First-principles data

RhRuTiZn, film, in (110) orientation,, about 9 Å thick, with Ir for the outermost Rh
functional: vdW-DF-cx
DOS within ~0.2 eV of E_F: 0.695 states/eV per atom

magnesium carbodiimide (MgCN₂) (R3̄m, no. 166), (101̄0) surface plane, 7.5 Å film
functional: HSE06
calculated E_g^dir: 0.844 eV

Ag2CdZn3Ga2S8 (P1), Ge substituting for Ga (site 2 of 2), 1 in 4
functional: PBEsol
ΔE_sub: 1.91 eV

triiron tetraoxide (Fe₃O₄) (Fd3̄m, no. 227), Zr_Fe center (4-fold site), 16.7% Zr
functional: PBEsol+SOC
maximum absolute local orbital moment: 0.047 Bohr magnetons

hafnium(IV) telluride (HfTe₂) (P6₃mc, no. 186), Teᵢ⁰ center, 24-atom cell
functional: r2SCAN+rVV10
DOS within ~0.4 eV of E_F: 0.360 states/eV per atom

Au₅Cu₄, film, in (001) orientation,, about 7 Å thick, with Zn for the outermost Au
functional: PBEsol
remark: doubtful
DOS within ~0.2 eV of E_F: 0.395 states/eV per atom

AuAg5 (P-62m), (10-10) surface, 4.3 Å film
functional: HSE06
remark: doubtful
work function: 4.37 eV

Al₃Ga₂Mg₂(100) slab (C2/m, no. 12), 9.4 Å film
functional: HSE06
calculated energy gap: 0.00 eV

Mg₂NiO₃(112̄0) slab (P3̄m1, no. 164), 7.5 Å film
functional: PBEsol
magnetic moment: 0.25 μB/atom

AgInSn(112̄0) slab (R3m, no. 160), 8.4 Å film
functional: HSE06
calculated energy gap: 0.00 eV

W2MoReS8 (Imm2), Bi substituting for W, 1 in 4
functional: rVV10
ΔE_sub: 5.41 eV

BaGa2Si2 (Cmcm), (100) surface, 8.5 Å film
functional: HSE06
work function: 3.21 eV

Bi₂ClISe₂ (Pmn2₁, no. 31)
functional: r2SCAN
electron effective mass m*: 0.46 m0

Bi4Sb2S2Te7, sheet
functional: rev-vdW-DF2
remark: doubtful
CBM depth below vacuum: 4.79 eV

cadmium germanium nitride (CdGeN₂) (I4̄2d, no. 122), (110) surface plane, 8.6 Å film
functional: r2SCAN+D3(BJ)
calculated E_g^dir: 1.347 eV

PtVZr₂ (P4/mmm, no. 123), v_Pt⁰ center, 32-atom cell, from the pure elements
functional: PBEsol
remark: doubtful: the cells may be in different spin or electronic states, so their differences needn't come from the stated change
energy of formation: 2.77 eV

In₃PtY₄, film, in (110) orientation,, about 10 Å thick (on the ordered crystal's own axes), with Sc for the outermost Y
functional: HSE06
work function: 3.81 eV

alpha-thorium chloride(100) slab, 6.4 Å film
functional: HSE06
remark: doubtful: the cells may differ in a second way, such as a distortion that only some of them made, so their differences needn't come from the stated change
slab thickness between the outermost nuclei: 5.787 Å

Au₅In₂Sb₂(0001) slab (P3̄m1, no. 164), 13.6 Å film
functional: r2SCAN
work function: 4.75 eV

Sr3Zn3SiGe2 (R32)
functional: PBEsol
DOS within ~0.4 eV of E_F: 0.371 states/eV per atom
Hill shear modulus: 37.56 GPa
VRH Young's modulus: 91.02 GPa
frequency of the highest optical mode at Γ in the computed cell: 308.0 cm⁻¹
energy of mixing ΔE_mix (reference states: SrZnSi and SrZnGe, both in space group P6̄m2): -0.175 meV atom⁻¹
Poisson's ratio (Hill): 0.212

Sc2TiRu3Si3 (Cm), As substituting for Si (next to 3 Ru, 4 Sc and 2 Ti), 1 in 9
functional: SevenNet-0 (machine-learned potential)
ΔE_sub: -0.19 eV

hexagonal gadolinium indate
functional: HSE06
calculated width of the largest electronic gap close to E_F: 3.413 eV
calculated occupied-unoccupied gap: 3.413 eV
largest local spin magnetic moment μ_spin: 6.940 Bohr magnetons

AlHfIr₂Sr (I4̄m2, no. 119)
functional: PBEsol
B_0: 125 GPa

BiInTe₂(112̄0) slab (R3m, no. 160), 6.6 Å film
functional: HISS
IP: 4.81 eV

BeCd₃Te₄(100) slab (I4̄2m, no. 121), 15.7 Å film
functional: PBEsol
IP: 5.46 eV

AsPt₈S₁₂Se₁₁Zr₄ (P3m1, no. 156)
functional: r2SCAN+D3(BJ)
DOS within ~0.4 eV of E_F: 0.124 states/eV per atom

CoGe₂RuY(100) slab (I4̄m2, no. 119), 4.0 Å film
functional: rev-vdW-DF2
remark: doubtful: it includes the strain energy of another functional's geometry
γ_surf: 1.80 J/m2

CoCr₁₂Nb₄Ni₃Ta₄ (C2/m, no. 12)
functional: SevenNet-l3i5 (machine-learned potential)
Hill shear modulus: 63.89 GPa
VRH Young's modulus: 174.0 GPa
frequency of the highest optical mode at Γ in the computed cell: 348.6 cm⁻¹
energy of mixing ΔE_mix (reference states: TaNbCr₃Co and TaNbCr₃Ni, both in space group P2/m): 0.982 meV atom⁻¹
Poisson's ratio (Hill): 0.362
longitudinal sound speed in the polycrystalline material: 5.467 km s⁻¹

Ba9In4N (P-1), Bi substituting for In, 1 in 8
functional: HISS
DOS within ~0.4 eV of E_F: 0.785 states/eV per atom

GaW₃ (Pm3̄n, no. 223)
functional: SevenNet-l3i5 (machine-learned potential)
volume per atom: 15.9 Å3/atom

KNa₂P(100) slab (Pmmn, no. 59), 9.8 Å film
functional: PBEsol+D3(BJ)
calculated energy gap: 0.30 eV

GaGe₂MgSr(100) slab (I4̄m2, no. 119), 8.6 Å film
functional: r2SCAN
work function: 3.53 eV